{"compound": "anatase TiO2 (I41/amd) with Sb at 6.25% of the Ti positions and a dopant density of 1.8 × 10²¹ /cm³", "system": "r2SCAN cell size and shape kept as before doping, periodically spaced neutral dopants, local point group -42m", "method": "DFT-r2SCAN", "remark": "not checked against measurements", "average Sb nearest-neighbor distance [angstrom]": 1.960, "shortest Sb nearest-neighbor distance [angstrom]": 1.950, "longest first-neighbour distance around the antimony atom [angstrom]": 1.980, "displacement of the Sb atom from its ideal lattice site [angstrom]": 0.00, "mean NN distance dNN of the replaced atom (undoped host) [angstrom]": 1.951}
{"compound": "MgZnO2 (Pmc2₁) with 12.5% Sb substitution for Zn (2.6×10²¹ cm⁻³)", "system": "ordered alloy, periodic array of neutral dopants, at the undoped r2SCAN lattice, site symmetry m", "method": "DFT-r2SCAN", "remark": "not checked against measurements; the host is distorted throughout the cell; another form is close in energy, and other methods may prefer it", "average Sb nearest-neighbor distance [angstrom]": 2.234, "shortest Sb nearest-neighbor distance [angstrom]": 2.220, "longest first-neighbour distance around the antimony atom [angstrom]": 2.240, "displacement of the Sb atom from its ideal lattice site [angstrom]": 0.33, "magnetic moment per impurity atom [μB]": 1, "mean NN distance dNN of the replaced atom (undoped host) [angstrom]": 1.982}
{"compound": "F-43m InAs host with antimony incorporated at 3.12% of the arsenic lattice positions (5.6×10²⁰ cm⁻³)", "system": "uncharged dopants in a regular array, lattice held at its r2SCAN+rVV10 size and shape before doping, -43m symmetry at the dopant", "method": "DFT-r2SCAN", "remark": "not checked against measurements", "average Sb nearest-neighbor distance [angstrom]": 2.768, "displacement of the Sb atom from its ideal lattice site [angstrom]": 0.00, "mean NN distance dNN of the replaced atom (undoped host) [angstrom]": 2.634}